compound; symmetry; system; method; remark; result
PtSi₄P₂; C2/m, no. 12; -; HSE06 hybrid DFT; -; formation enthalpy -0.2 eV per atom
zircon-type lanthanum vanadate; -; -; r2SCAN meta-GGA; -; formation enthalpy -3.3 eV per atom
Ta₄UN₅; R3̄m, no. 166; -; r2SCAN meta-GGA; the magnetic order is undecided; magnetic moment 0.2 μB per atom
barium rhodate (BaRhO₃); Imma, no. 74; ISPIN = 1; r2SCAN meta-GGA; -; "mass per unit volume 7.40 g cm⁻³; cohesive energy Ec 4.95 eV per atom; Fermi-level density of states 1.118 per eV per atom"